First-principles data

## gas-phase reaction SiCl(CH3)3 + Si(NH2)3 → Si(CH3)3 + SiCl(NH2)3, second reactant: a molecular model of a K centre, which is a threefold Si with an unpaired electron; surface modeled: silicon nitride
ωB97X-D3(BJ) results
interatomic distance R(Si-Cl) of the newly created bond in the second product: 2.07 Å
Mayer bond index for the Si-Cl bond formed in the second product: 1.10
q(Si) (Hirshfeld, second product): 0.44 e